Simulation summary

We ran r²SCAN on ZnFeS2 (P3m1) and found that its formation energy is -0.71 eV per atom.
When Tl2HgTiSe4 (P2/m) is calculated with r2SCAN+rVV10, the formation energy is -0.66 eV per atom.
When Fe2OF4·2H2O (Cmce) is calculated with r2SCAN+U, the formation energy is -1.75 eV per atom.
When KRh2Ge2 (I4/mmm) is calculated with r²SCAN, the formation energy is -0.50 eV per atom.
When BiPt2O4 (I41/a) is calculated with GGA-PBE, the formation energy is -0.75 eV per atom.
When Co3Ni (Fm-3m) is calculated with r²SCAN, the formation energy is 0.04 eV per atom.
When Li2Pt (Fm-3m) is calculated with r²SCAN, the formation energy is -0.23 eV per atom.
When PNH3Br3 (Cm) is calculated with r2SCAN+D3, the formation energy is -0.41 eV per atom.
When Ra3AsAtI2 (Pmmm) is calculated with r²SCAN, the formation energy is -1.72 eV per atom.
We ran r2SCAN+rVV10 on IrTcCl6 (P-31m) and found that its formation energy is -0.81 eV per atom.
Measurements on SrMoO3 (Pm-3m) find a formation enthalpy of -306 kcal/mol, or -2.65 eV/atom (298 K). We ran r2SCAN+U on strontium molybdenum trioxide (P21/m) and found that its formation energy is -2.63 eV per atom.
When ScRh6Si3P (P-6m2) is calculated with r²SCAN, the formation energy is -0.98 eV per atom.
When manganese(II) chromate (P21/c) is calculated with r²SCAN, the formation energy is -2.08 eV per atom.
We ran HSEsol on LuCu2ScS4 (P3m1) and found that its formation energy is -1.55 eV per atom.
When RbNaMoO4 (P21) is calculated with r²SCAN, the formation energy is -2.22 eV per atom.
We ran r2SCAN+rVV10 on CuNi4O5 (C2/m) and found that its formation energy is -1.11 eV per atom.